- Y2Nb2C3 (space group C2/m), (001) surface, 10.9 Å film: GGA-PBEsol mean density of states in a window of roughly ±0.2 eV centred on E_F 0.527 states/eV per atom
- La2NBi(100) slab (space group P4/nmm, tetragonal), 11.9 Å film: BLYP mean density of states in a window of roughly ±0.2 eV centred on E_F 0.213 states/eV per atom
- Bi3Sb2Te2(110) slab (space group C2/m, monoclinic), 8.5 Å film: BEEF-vdW mean density of states in a window of roughly ±0.2 eV centred on E_F 0.376 states/eV per atom
- InTi2Hf3(010) slab (space group Cmmm, orthorhombic), 13.2 Å film: SOGGA mean density of states in a window of roughly ±0.2 eV centred on E_F 1.618 states/eV per atom
- VMoC2, (10-10) slab, about 10 Å thick, with B for the outermost C: HISS mean density of states in a window of roughly ±0.2 eV centred on E_F 0.355 states/eV per atom
- WTi4Ge3(101) slab (space group I4/mcm, tetragonal), 4.5 Å film: r2SCAN+SOC mean density of states in a window of roughly ±0.2 eV centred on E_F 0.882 states/eV per atom
- Sc3GeS2(11-20) slab (space group P-3m1, trigonal), 5.6 Å film: r²SCAN mean density of states in a window of roughly ±0.2 eV centred on E_F 0.629 states/eV per atom
- Zr2O (space group P4_2/mnm, tetragonal): r²SCAN mean density of states in a window of roughly ±0.2 eV centred on E_F 0.460 states/eV per atom
- Sc3Sb2Te(010) slab (space group C2/m, monoclinic), 12.3 Å film: r²SCAN mean density of states in a window of roughly ±0.2 eV centred on E_F 0.647 states/eV per atom
- Al4CuCo2 (space group I4/mmm, tetragonal): r2SCAN+rVV10 mean density of states in a window of roughly ±0.2 eV centred on E_F 0.648 states/eV per atom
- Sr3Ga4 (space group Immm), (100) surface, 10.7 Å film: GGA-PBEsol mean density of states in a window of roughly ±0.2 eV centred on E_F 0.803 states/eV per atom
- ZrSc2N3(10-10) slab (space group P-3m1, trigonal), 11.0 Å film: MS1 mean density of states in a window of roughly ±0.2 eV centred on E_F 0.196 states/eV per atom
- Zn2AgMg(100) slab (space group I-4m2, tetragonal), 6.1 Å film: HISS mean density of states in a window of roughly ±0.2 eV centred on E_F 0.313 states/eV per atom
- trinickel phosphide(001) slab (space group Cmcm, orthorhombic), 6.6 Å film: OFR2 mean density of states in a window of roughly ±0.2 eV centred on E_F 0.734 states/eV per atom
- Ba2Bi (space group I4/mmm), (100) surface, 10.4 Å film: WC mean density of states in a window of roughly ±0.2 eV centred on E_F 0.447 states/eV per atom
- CoRh(110) slab (space group I4_1/amd, tetragonal), 7.7 Å film: HSE06 mean density of states in a window of roughly ±0.2 eV centred on E_F 0.311 states/eV per atom, spin polarisation near the Fermi level -34.65 %, maximum site-projected spin moment 2.469 μB
- IrBaP(001) slab (space group Cmce, orthorhombic), 15.4 Å film: r2SCAN+SOC mean density of states in a window of roughly ±0.2 eV centred on E_F 0.691 states/eV per atom
- AgScAs2(100) slab (space group P4/nmm, tetragonal), 9.6 Å film: HSEsol mean density of states in a window of roughly ±0.2 eV centred on E_F 0.197 states/eV per atom
- PdAsS(001) slab (space group P2_13, cubic), 5.9 Å film: WC mean density of states in a window of roughly ±0.2 eV centred on E_F 0.498 states/eV per atom
- GaZnBa(11-20) slab (space group P6_3/mmc, hexagonal), 6.5 Å film: r²SCAN (remark: doubtful) mean density of states in a window of roughly ±0.2 eV centred on E_F 0.652 states/eV per atom
- TiWSi2(100) slab (space group Pmn2_1, orthorhombic), 6.0 Å film: r²SCAN mean density of states in a window of roughly ±0.2 eV centred on E_F 0.612 states/eV per atom
- Zr2HfS3Te3 (space group P1, triclinic), 2D form, 3 layers: rVV10 mean density of states in a window of roughly ±0.2 eV centred on E_F 0.142 states/eV per atom
- Cu4Mg2Ca, (100) slab, about 13 Å thick (on the ordered crystal's own axes), with Li for the outermost Cu: r²SCAN mean density of states in a window of roughly ±0.2 eV centred on E_F 0.443 states/eV per atom
- Ni5Mn(010) slab (space group Cmmm, orthorhombic), 15.7 Å film: HSEsol mean density of states in a window of roughly ±0.2 eV centred on E_F 0.288 states/eV per atom, spin polarisation near the Fermi level -21.79 %, maximum site-projected spin moment 3.831 μB
- AuPdZr4 (space group P4/mmm, tetragonal): vdW-DF3-opt2 mean density of states in a window of roughly ±0.2 eV centred on E_F 0.559 states/eV per atom
- plumbic oxide(100) slab (space group Pnma, orthorhombic), 12.2 Å film: WC mean density of states in a window of roughly ±0.2 eV centred on E_F 0.234 states/eV per atom
- Sc2HfIn (space group P4/mmm): mBEEF mean density of states in a window of roughly ±0.2 eV centred on E_F 0.882 states/eV per atom, mean carrier speed at the Fermi energy 3.389 10⁵ m/s
- Al2Fe3Si(10-10) slab (space group P6_3/mmc, hexagonal), 4.1 Å film: HISS mean density of states in a window of roughly ±0.2 eV centred on E_F 0.095 states/eV per atom, spin polarisation near the Fermi level 76.74 %, maximum site-projected spin moment 3.015 μB
- Ba2SrCa (space group R3m), (11-20) surface, 6.2 Å film: rev-vdW-DF2 (remark: doubtful: the cells may differ in a second way, such as a distortion that only some of them made, so their differences needn't come from the stated change) mean density of states in a window of roughly ±0.2 eV centred on E_F 1.627 states/eV per atom
- NiPS(010) slab (space group Pca2_1, orthorhombic), 11.0 Å film: r²SCAN mean density of states in a window of roughly ±0.2 eV centred on E_F 0.515 states/eV per atom
- Hf2As (space group P-62m), (10-10) surface, 12.5 Å film: GGA-PBEsol mean density of states in a window of roughly ±0.2 eV centred on E_F 0.693 states/eV per atom
- La3Zn2 (space group I4/mmm), (101) surface, 3.7 Å film: LDA mean density of states in a window of roughly ±0.2 eV centred on E_F 1.595 states/eV per atom